First-principles data

Formula	Symmetry	System	observed	Theory	Remark	Result
MnIr₂	Cmcm, #63	-	-	DFT-LDA	not the ground state; doubtful	near-Fermi-level density of states (DOS, window half-width ≈ 0.2 eV) 0.983 states/eV per atom
Mn₃O	P6₃22, #182	-	-	r2SCAN meta-GGA	not the ground state	near-Fermi-level density of states (DOS, window half-width ≈ 0.2 eV) 0.564 states/eV per atom; spin polarisation near the Fermi level -51.81 %; maximum local spin moment 3.819 Bohr magnetons
TiNi2Zn	P4/mmm	-	-	DFT-LDA	-	near-Fermi-level density of states (DOS, window half-width ≈ 0.2 eV) 0.856 states/eV per atom; Fermi velocity averaged over the Fermi surface 2.792 10⁵ m/s
L12 Pt3Ag	Pm-3m	-0.5% uniaxial strain along [110]	-	DFT-LDA	doubtful	near-Fermi-level density of states (DOS, window half-width ≈ 0.2 eV) 0.948 states/eV per atom
TaCu₃	P6̄m2, #187	-	-	GGA-PBEsol	-	near-Fermi-level density of states (DOS, window half-width ≈ 0.2 eV) 0.508 states/eV per atom; Fermi velocity averaged over the Fermi surface 5.229 10⁵ m/s; isotropic shear modulus μ (Hill approximation) 39.69 GPa; E_VRH 110.0 GPa; c11 203.1 GPa; c12 162.6 GPa
C40 TiSi₂	-	pressure: 1.5 GPa	-	HSE06 hybrid DFT	-	near-Fermi-level density of states (DOS, window half-width ≈ 0.2 eV) 0.304 states/eV per atom
Ti₆MoFe	I4/mmm, #139	uniaxial strain ∥ [001]: +1.5%	-	rMS-RPBEl	-	near-Fermi-level density of states (DOS, window half-width ≈ 0.2 eV) 1.257 states/eV per atom
PtCo	R3̄m, #166	constrained to the PtRu lattice	unstrained PtCo (CuAuI type, P4/mmm): ordered moment = 1.6 μB (for Co, atomically ordered)	DFT-LDA	-	near-Fermi-level density of states (DOS, window half-width ≈ 0.2 eV) 1.227 states/eV per atom; Fermi velocity averaged over the Fermi surface 3.560 10⁵ m/s; spin polarisation near the Fermi level -67.22 %; maximum local spin moment 1.875 Bohr magnetons
Ti₅Pt₄Al	P4/mmm, #123	-	-	BLYP	-	near-Fermi-level density of states (DOS, window half-width ≈ 0.2 eV) 1.180 states/eV per atom
NbAu2	P6/mmm	+3% biaxial strain in the (0001) plane	-	GGA-PBEsol	doubtful	near-Fermi-level density of states (DOS, window half-width ≈ 0.2 eV) 0.324 states/eV per atom; Fermi velocity averaged over the Fermi surface 5.312 10⁵ m/s
WZr₂Se₃Te₃	Cm, #8	pressure: 4 GPa	-	rVV10	-	near-Fermi-level density of states (DOS, window half-width ≈ 0.2 eV) 0.495 states/eV per atom; isotropic shear modulus μ (Hill approximation) 29.02 GPa; E_VRH 74.90 GPa; νH 0.290
SrPt₂SnGe	P4/nmm, #129	-	-	GGA-PBEsol	-	near-Fermi-level density of states (DOS, window half-width ≈ 0.2 eV) 0.458 states/eV per atom
Mg₃Y₃CuSi₂	P6̄2m, #189	-	-	r²SCAN-L	-	near-Fermi-level density of states (DOS, window half-width ≈ 0.2 eV) 0.282 states/eV per atom
Ti₂AuNiCu₂In₂	P4̄m2, #115	constrained to the Zr₂AuNiCu₂In₂ lattice	-	GGA-PBEsol	-	near-Fermi-level density of states (DOS, window half-width ≈ 0.2 eV) 0.364 states/eV per atom
CoIr3Ge2	P-6m2	at 8 GPa	-	v2-sregTM	-	near-Fermi-level density of states (DOS, window half-width ≈ 0.2 eV) 0.581 states/eV per atom
Ti₃VFe₄	P4/mmm, #123	-	-	EV93	-	near-Fermi-level density of states (DOS, window half-width ≈ 0.2 eV) 0.814 states/eV per atom
Zn4P	Pm-3m	-	-	GGA-PBEsol	-	near-Fermi-level density of states (DOS, window half-width ≈ 0.2 eV) 0.368 states/eV per atom; c11 120.5 GPa; c12 13.54 GPa; c44 -10.25 GPa
Co₂AuSn	P4/mmm, #123	-2% biaxial strain parallel to (100)	-	GGA-PBEsol	-	near-Fermi-level density of states (DOS, window half-width ≈ 0.2 eV) 0.811 states/eV per atom; Fermi velocity averaged over the Fermi surface 2.108 10⁵ m/s; spin polarisation near the Fermi level -59.56 %; maximum local spin moment 0.663 Bohr magnetons; strain-induced change in total energy 11.29 meV per atom; mean in-plane stress σ∥ (positive = tensile) -6.712 GPa
CoNiInSb	Pmma, #51	+3% biaxial strain parallel to (100)	-	HSE06 hybrid DFT	doubtful: the cells may be in different spin or electronic states, so their differences needn't come from the stated change	near-Fermi-level density of states (DOS, window half-width ≈ 0.2 eV) 0.343 states/eV per atom; spin polarisation near the Fermi level 1.24 %; maximum local spin moment 1.601 Bohr magnetons
L10 TiRh	-	-	-	HSE06 hybrid DFT	-	near-Fermi-level density of states (DOS, window half-width ≈ 0.2 eV) 0.883 states/eV per atom; Fermi velocity averaged over the Fermi surface 4.308 10⁵ m/s; isotropic shear modulus μ (Hill approximation) 53.66 GPa; E_VRH 148.6 GPa; c11 330.1 GPa; c12 143.4 GPa
W	P6₃/mmc, #194	-	-	r²SCAN+SOC	-	near-Fermi-level density of states (DOS, window half-width ≈ 0.2 eV) 0.817 states/eV per atom; Fermi velocity averaged over the Fermi surface 4.913 10⁵ m/s; E − E(Pm3̄n) 445.6 meV per atom
MnFe₂Pt₂Pd	P4/mmm, #123	-	-	GGA-PBEsol	-	near-Fermi-level density of states (DOS, window half-width ≈ 0.2 eV) 0.726 states/eV per atom; spin polarisation near the Fermi level -31.08 %; maximum local spin moment 3.442 Bohr magnetons
Cr2Pd2AgAu3	Fmmm	-	-	BEEF-vdW	-	near-Fermi-level density of states (DOS, window half-width ≈ 0.2 eV) 0.555 states/eV per atom; spin polarisation near the Fermi level 65.78 %; maximum local spin moment 3.754 Bohr magnetons
Ti₃MoRu₃Co	P4mm, #99	+3% biaxial strain parallel to (100), zero out-of-plane strain	-	r2SCAN meta-GGA	-	near-Fermi-level density of states (DOS, window half-width ≈ 0.2 eV) 0.437 states/eV per atom; spin polarisation near the Fermi level 5.65 %; maximum local spin moment 1.763 Bohr magnetons